| Compound | Space group | Case | Theory | Result |
|---|---|---|---|---|
| ordered HgS<sub>0.875</sub>Se<sub>0.125</sub> | P3m1 | - | Stillinger-Weber (force field) | atomic volume 25 Å^3/atom |
| TiNiSi<sub>4</sub> | R-3m | +0.5% uniaxial strain along [11-20] | PBE | electronic density of states near the Fermi level (within about 0.2 eV) 0.344 states/eV per atom |